## HfSn3O8 (space group P-42m), at 4 GPa
r²SCAN results
mean electron effective mass: 0.26 m_e